Simulation summary

Task: estimate the r2SCAN result for α-aluminum hydride (biaxial ε_∥ = -2.25%, (10-10) plane).
Answer: E_strained − E_unstrained 3.532 meV per atom and mean in-plane stress σ_∥ (positive = tensile) -3.024 GPa